Calculated properties

| formula | case | theory | remark | domain wall formation energy per unit area [mJ/m²] |
|---|---|---|---|---|
| 180° domain wall on the (21-30) plane in wurtzite AgI | array of kinks spaced 2.5 cells apart on an IDB*, wall moves as the kinks move | DFT-r2SCAN | not checked against measurements; the functionals may have ended in unlike forms of the wall | 22.5 |